Simulation summary

Q: What does r2SCAN+rVV10 give for a surface Sn atom (bonded to 5 O, and to F of the adsorbate; 1.5 Å below the adsorbate-free surface's top heavy atom) beside reacted MoF6 (split into F5Mo (on O and Sn) and F (on Sn)) on pristine rutile SnO2(110) (coverage 0.78 × 10¹⁴ cm⁻²) (remark: other products may be lower)?
A: The shortest bond length Sn-O is 2.03 Å, the longest bond length Sn-O is 2.08 Å and the bond length Sn-F (to the adsorbate) is 2.12 Å.